Compound	System	Method	Remark	+1/0 CTL relative to the GaN VBM [eV]
Si dangling bond with three N back-bonds and added SH near the Si$_3$N$_4$ interface on the polar faces of GaN	1.0 Å into amorphous Si$_3$N$_4$ from interface 2 (N face, (000$\bar{1}$), of GaN)	r2SCAN	one site in one model; a metastable level in HSE06; the glass itself may hold the carrier; a lower structure may be missing; the passivant also bonds to other atoms; a nearby site is lower; a lower state of another sort isn't counted; the same calculation in HSE06 missed its lab check	0.47